Simulation summary

According to DFT-PBEsol, CaLa2TiO6 [#14] has a lattice parameter along the a axis of 5.637 Å, a unit-cell parameter b of 5.853 Å, a lattice parameter c of 9.840 Å, a mass density of 5.746 g/cc, a mean nearest-neighbor separation of 2.079 Å and a β (conventional cell) of 124.7 degrees. According to LAK, PtNi3Si4 [#26] has a density of states N(E) averaged over approximately EF ± 0.4 eV of 0.257 states/eV per atom. At the HSE06@PBE level, BaPbHf2O6 [Pmm2] (+2.4% uniaxial strain along [001], other dimensions held) shows a computed energy gap of 4.9 eV. According to MACE-MPA-0 (machine-learned potential), Ag6Al5GaO12 [#162] has an atomic volume of 12 Å³/atom. According to revTPSS, Ta3W2Pt5 [#123] (remark: doubtful: it includes the strain energy of another functional's geometry) has a formation energy of -0.4 eV/atom. According to DFT (r2SCAN), BaCaFe4O7 [Cc] has a largest atomic spin magnetic moment of 3.880 μ_B. At the DFT-PBEsol level, ordered Mg0.25Zn0.75O [#156] (-1.2% biaxial strain in the (11-20) plane) shows a lattice parameter along the a axis of 3.233 Å, a lattice parameter c of 20.48 Å, a mass density of 5.032 g/cc, a mean nearest-neighbor separation of 1.966 Å, a minimum first-shell distance around Zn of 1.968 Å and a first-shell Zn bond distance (max.) of 1.982 Å. At the GFN1-xTB (tight binding) level, GeSi2N4 [Imma] shows a hole effective mass mh* harmonically averaged over directions of 1.408 m₀.